{"formula": "amorphous In-Ga-Zn oxide (In:Ga:Zn = 2:1:2)", "case": "O atom (neighbours Zn at 1.95 Å (which has 5 O), Zn at 2.10 Å (5 O), Zn at 2.11 Å (5 O), In at 2.22 Å (6 O)), defect-free, quenched sample 3, 1 eV broadening, energy scale calibrated to ZnO's measured peak", "xc": "r2SCAN with a full core hole", "remark": "not checked against measurements; a learned potential made the glass", "O K-edge σ_abs at peak 1 of 4 [Mb]": 1.32, "O K-edge absorption cross section at the 2nd of 4 peaks [Mb]": 0.66, "maximum cross-section of the 3rd of 4 peaks in the O K-edge absorption spectrum [Mb]": 0.55, "O K-edge XAS peak cross-section (peak 4 of 4) [Mb]": 0.50}
{"formula": "bare Cu(110) slab", "case": "reaction BuSH → SH* + C4H9* (BuSH = butanethiol), A = 1.08 nm² per cell", "xc": "optB88-vdW//r2SCAN+rVV10", "remark": "not checked against measurements", "ΔE_rxn (separated reactants → adsorbed products) [eV]": -1.65}